DFT results

Compound, Space group, Case, Method, Remark, Result, lab value
ordered In0.75Ga0.25N, "P-43m, no. 215", -, PBE0, -, theoretical band gap 1.52 eV, -
Si3C, Pmn21, "(100) surface, 8.4 Å film", PW91, -, density of states within about 0.2 eV of the Fermi level 0.170 states/eV per atom, -
Ba2Ta2O7, "Imma, no. 74", "neutral Ba vacancy (4-fold site), 44-atom host supercell", PBE, -, mean outward shift of the defect site's first shell of neighbours 0.073 Å; largest shift of a host atom 0.187 Å, -
BaB2S4, Cc, "neutral B vacancy (3-fold site), 28-atom cell", optB88-vdW, -, net spin moment of the cell 1 μB; largest spin moment on one atom 0.454 μB, -
α-cristobalite SiO2, -, "(100) slab, 10.2 Å thick layer", HSE06, -, theoretical band gap 3.79 eV, "bulk SiO2 (quartz, P3121): band gap = 9.0 eV (approximate)"
fluorite-type Al2Cu, -, "(111) slab, 16.5 Å thick layer", r2SCAN, -, mean distance to the nearest neighbour 2.467 Å; distance between the film's outermost nuclei 14.66 Å; shortest distance between two atoms 2.434 Å, -
IrCo2Ni2Al5, R3m, -, SevenNet-l3i5 (machine-learned potential), -, elastic constant C44 42.92 GPa; Poisson's ratio (Hill average) 0.374, -
HfZr2N3, P-3m1, -, PBE, -, elastic constant C33 414.5 GPa; elastic constant C44 189.3 GPa; Poisson's ratio (Hill average) 0.246, -
Cd2AsPSe6, -, "neutral Se on the Cd site (site 2 of 2) in a sheet, 30-atom host supercell", r2SCAN, doubtful, electron affinity 4.85 eV, -
ordered Mg0.5Cd0.5Cl2, "C2/m, no. 12", -, MACE-MPA-0+D3(BJ) (machine-learned potential), -, shear modulus (Hill average) 14.45 GPa; Young's modulus (Hill average) 36.41 GPa, -
TiHfCN, "P4mm, no. 99", "O-for-N substitution (next to 1 Hf and 5 Ti), site fraction 1/8", PBEsol, -, density of states within about 0.4 eV of the Fermi level 0.263 states/eV per atom, -
CaSi2, -, "film with its surfaces parallel to the (11-20) planes, approx. thickness 12 Å, Sr instead of the outermost Ca", PBEsol+D3(BJ), -, work function 3.49 eV, -
LiSbSeS, "Pm, no. 6", -, PBE, -, volume 23.7 Å³ per atom, -
CdHgZn2S4, "P3m1, no. 156", "neutral S vacancy (next to 3 Hg and 1 Zn), 32-atom simulation cell, +2.4% equibiaxial strain parallel to (0001)", PBEsol, -, mean outward shift of the defect site's first shell of neighbours -0.325 Å; largest shift of a host atom 0.572 Å, -
Sr6AlGaN6, "P-6, no. 174", -, PBE, -, volume 19.5 Å³ per atom, -
BN, F-43m, "(110) surface, 14.0 Å film", RPBE, doubtful: it includes the strain energy of another functional's geometry, surface energy 2.85 J/m², -